* PtCsF$_{6}$ in R$\bar{3}$m, #166: PET-MAD-S 1.6 (machine-learned potential) lowest optical phonon at the zone centre (negative if imaginary) -39.63 cm⁻¹
* TlAuI$_{4}$ in C2/m, #12, at a pressure of 2 GPa: r²SCAN longest distance from I to its first shell of neighbours 2.649 Å, change in volume -12.09 %
* GaBPAs in R3m, #160, (0001) in-plane biaxial strain of +1.2%: GW (G₀W₀@r2SCAN) theoretical band gap 1.6 eV
* Cu$_{5}$S$_{4}$Te in I$\bar{4}$, #82: HSE (remark: doubtful: it includes the strain energy of another functional's geometry) formation energy -0.1 eV/atom
* AlMn$_{2}$WB$_{4}$ in Pmmm, #47: HSE (remark: doubtful) volume 10 Å³/atom
* MoTa$_{3}$C$_{4}$ in I4/mmm, #139: r2SCAN+SOC density of states within about 0.2 eV of the Fermi level 0.390 states/eV per atom
* La$_{3}$Sb$_{2}$Te in P6$_{3}$/mmc, #194: GGA-PBEsol density of states within about 0.4 eV of the Fermi level 0.399 states/eV per atom
* AlW$_{2}$Nb in I4/mmm, #139: r²SCAN density of states within about 0.4 eV of the Fermi level 0.854 states/eV per atom